Computed values

Crystal, Space group, System, Method, Remark, Result
"OH/H-terminated Si0.5Ge0.5(100) (OH on Si and H on Ge of each dimer, alternating sides along the row)", -, "F atom (bonded to Si of the surface; F-surface Si 1.59 Å) of reacted ClF3 (split into Cl (on Si) and 3 × F (on Si)), at a coverage of 0.82/nm²", r2SCAN ΔSCF on r2SCAN+rVV10 geometries, one random arrangement of the alloy; other products may be lower, binding energy Eb of the fluorine 1s level with respect to the vacuum level of the surface without adsorbates (calibrated to one measured line) 690.87 eV
amorphous In-Ga-Zn oxide (In:Ga:Zn = 2:1:2), -, "O atom (bonded to 2 In and 2 Zn; 3.38 Å from the defect) at an O vacancy holding two H (charge 0; as two H on metals; the missing O was bonded to 3 In and 1 Zn; nearest metals In at 2.0 Å, Zn at 2.1 Å, In at 2.2 Å, In at 2.3 Å and Zn at 3.6 Å)", LAK on r2SCAN geometries, "such values missed their lab check; a learned potential made the glass; the sign means little, as η is near 1", ¹⁷O quadrupolar coupling constant C_Q 2.16 MHz
clean NiAl(110) surface, -, "ordered monolayer of the phosphonic acid C18H39O3P (R-PO(OH)2 → RPO3H* + ½ H2, R = octadecyl), Γ = 3.46 molecules nm⁻², 2/cell", rev-vdW-DF2, not checked against measurements, SAM formation energy per molecule vs the unfunctionalized surface and gas-phase precursor (negative if exothermic) -3.61 eV; monolayer formation energy per unit area from the uncoated surface and the gas (negative if favourable) -12.5 eV/nm²; Φ_bare 4.93 eV
clean alpha-Al2O3 (0001), -, "band of the Al-N stretch of N bonded to Al and two C (mixed with the motion of the slab's own bonds; symmetric N-C stretch of CH3 bonded to N; one mode per cell) at the reacting site after the step SiMe2(NMe2)2 → SiMe2(NMe2)* + NMe2*, supercell cross-section 1.4 nm²", DFT-PBEsol, "such values missed their lab check in r2SCAN+rVV10; other bonds also changed, which the equation doesn't show; the product may have lower forms; less sure, as it couples to atoms that were held", ν̃_harm 636 1/cm
WC, P-6m2, "scandium on the tungsten site, chemical potentials bounded by the elemental phases or spontaneous vacancy formation, competing compounds not considered", RPBE on r2SCAN geometries, not checked against measurements; may not be converged with the cell's size, dissolution energy of Sc from bulk Sc (W-rich) 1.76 eV; dissolution energy of Sc from bulk Sc (C-rich) 1.35 eV
α-quartz SiO2, P3_221, "aluminum-carbon pair (Al_Si–C_Si), N↑ − N↓ equivalent to 1 μB at q = 0 and 0 μB at q = -1", DD-r2SCAN, one vibration describes it poorly; such values missed their lab check, "Huang-Rhys parameter for charge state 0, from the relaxed geometry of charge state -1 66; 1D effective phonon energy ħΩ, charge 0, 0/-1 CCD 30 meV; Huang-Rhys parameter for charge state -1, from the relaxed geometry of charge state 0 36; 1D effective phonon energy ħΩ, charge -1, 0/-1 CCD 70 meV; emission FWHM at 0 K for electron capture in charge state 0 0.53 eV"
amorphous Ga2O3, -, "O atom (neighbours Ga at 1.84 Å (which has 5 O), Ga at 1.93 Å (5 O), Ga at 1.94 Å (5 O)), melt-quench model no. 5, without defects", HSE06 ΔSCF on r2SCAN geometries, not checked against measurements; a learned potential made the glass, "EB(O 1s) − ⟨EB(O 1s, defect-free film)⟩ -0.68 eV"
oxidative addition Ir(CH2CHCH2)(CO)3(g) + N2H4(g) → Ir(CH2CHCH2)(NH2)2(CO)3(g), -, -, ωB97X-D3(BJ), -, entropy of reaction at 298 K and 1 bar -155.6 J/(mol K); ΣZPE(products) − ΣZPE(reactants) -1.0 kJ mol⁻¹
IrAl, Pm-3m, chromium on the iridium site, PBEsol on r2SCAN geometries, not checked against measurements, "Cr impurity formation energy, referenced to bulk Cr and bulk Ir 1.42 eV"
"wurtzite AlN with C and O substituting for 2.08% and 2.08% of the anions, respectively", -, "homogeneous ferroelectric switching via the layered hexagonal (h-BN-like) state, Al48CN46O supercell, zero external stress", HSE06 on r2SCAN+rVV10 geometries, not checked against measurements, ferroelectric switching energy barrier 212.1 meV per formula unit
the aqueous reaction H2O2 + Si(OH)(NHSiH3)3 → SiH3(NH2) + Si(OH)(OOH)(NHSiH3)2, -, "undissociated molecules at 1 mol/L in pure water, no explicit solvent", PBE0-D3(BJ)/SMD//B3LYP-D4, checked against only a few measurements, Gibbs free energy of reaction at 25 °C -10.7 kJ mol⁻¹
clean Cu(100) surface, -, "surface Cu atom (bonded to 8 Cu, and to O of the adsorbate; 0.1 Å above the adsorbate-free surface's top heavy atom; one of 2 alike) beside intact adsorbed hexafluoroacetylacetone (enol), at a coverage of 0.99/nm²", r2SCAN+rVV10, -, shortest Cu–Cu bond length 2.47 angstrom; maximum bond distance r_max(Cu–Cu) 2.64 angstrom; length of the Cu-O bond to the adsorbed species 2.08 angstrom
wurtzite GaN, P6_3mc, "aluminum-calcium pair (Al_Ga–Ca_Ga), charge 0, spin 1/2, about C1 symmetry, nucleus: Ga with 4 N at 1.92 to 1.96 Å, 1.96 Å from the atom with the most spin", PBEsol on HSE06 geometries, -, ⁶⁹Ga quadrupole coupling constant 13.7 MHz; spin density integrated over the atom's Voronoi cell -0.002 electrons
regular Ge-Ge bonding site near the interface of Ge(001) with GeO2, -, "1.1 Å into the Ge from interface 1, total charge 0, reaction: Ge-Ge + HCl → Ge-Cl + H-Ge", DFT-HSE06, one path at one site in one model; may include a change elsewhere in the stack; not checked against measurements, "relative energy of the initial state (zero: separated neutral site and HCl gas molecule) 0.79 eV; TS energy referenced to the separated reactants, neutral site and gas-phase HCl 2.75 eV; energy of the final state with respect to the neutral site plus free HCl 2.13 eV"
"O3≡Si• dangling bond near the SiO2/Si0.5Ge0.5(001) interface, with the Si0.5Ge0.5 pseudomorphically strained to Si", -, "3.6 Å into the amorphous SiO2 from interface 2, total charge 0, reaction: Si-H + HF → Si-F + H2", HSE06 + transition-state theory with a kT/h prefactor, one path at one site in one model; the reactants have a lower arrangement; not checked against measurements, log₁₀ of the forward reaction rate (s⁻¹) including zero-point energy at 125 °C -0.4; log₁₀ of the forward reaction rate (s⁻¹) including zero-point energy at 400 °C 5.3
elementary step CH3NH2* → CH3NH* + H* at the Al/Ru-terminated (110) surface of RuAl, -, -, harmonic transition-state theory on rev-vdW-DF2, this method missed its lab check on barriers, "log10 of the forward rate coefficient in s⁻¹ at 200 °C 3.0; log10 of the forward rate coefficient in s⁻¹ at 300 °C 4.7; log10 of the forward rate coefficient in s⁻¹ at 400 °C 5.9; lg(k_rev/s⁻¹) at 300 °C, site-normalised, unit coverages 2.3; base-10 logarithm of the reactive sticking coefficient at 300 °C -1.7"